Calculated properties

CsBiBrF3 (#12) / r2SCAN shifted to the HSE06 gap+SOC / refractive index at 589 nm (at 19° from a): 1.80 / refractive index at 589 nm (along b): 1.80 / refractive index at 589 nm (at 28° from c): 1.92
V-Al compound V2Al3 (#83) / DFT (r2SCAN) / mean Bader basin volume (V): 14.0 Å³ / mean Bader basin volume (Al): 14.4 Å³
Sc-Mg-Ru compound Sc4MgRu3 (#123) / DFT (r2SCAN) / energy of formation: -0.51 eV/atom
C6H11NO2 (P21/c) / r2SCAN+rVV10 / nearest neighbours (H–O): 0.98 Å / nearest neighbours (H–N): 1.03 Å / nearest neighbours (C–H): 1.09 Å / nearest neighbours (C–O): 1.25 Å
yttrium platinum phosphide (YPt3P) (#107) / DFT (r2SCAN) / interband ε2 (3 eV): 13 / interband ε2 (5 eV): 7.4
CaCuN (C2/c) / DFT (r2SCAN) / nearest neighbours (Cu–N): 1.82 Å / nearest neighbours (Ca–N): 2.46 Å
Rb3Ce2PuSe6 (C2/m) / r2SCAN+rVV10 / computed least direct gap: 0.41 eV
Cr-Fe-Ni compound CrFe2Ni (#35) / DFT (r2SCAN) / field gradient Vzz (Cr): -0.85 ×10²¹ V/m² / field gradient's asymmetry (Cr): 0.77 / quadrupole coupling size (Cr): 3.09 MHz / highest NQR line (Cr): 1.69 MHz / field gradient Vzz (Ni): -1.03 ×10²¹ V/m² / field gradient's asymmetry (Ni): 0.20
Cs2Ge4O9 (P63/m) / r2SCAN+SOC / r2SCAN gap with the coupling: 3.52 eV
GdTiGe (I4/mmm) / DFT (r2SCAN) / site moments (Gd): 7.31 μB / site moments (Ti): 0.97 μB / site moments (Ge): -0.13 μB
yttrium gallium arsenide (Y10Ga3As3) (#189) / DFT (r2SCAN) / electrons per atom (filled shells, Y 4d): 2.0 / band centre from the Fermi level (filled shells, Y 4d): -1.79 eV / electrons per atom (filled shells, Ga 4s): 1.2 / band centre from the Fermi level (filled shells, Ga 4s): -6.11 eV / electrons per atom (filled shells, Ga 4p): 2.6 / band centre from the Fermi level (filled shells, Ga 4p): -1.36 eV
YbYAl6(BO3)8 (#155) / hybrid DFT (HSE06) / computed band gap: 3.98 eV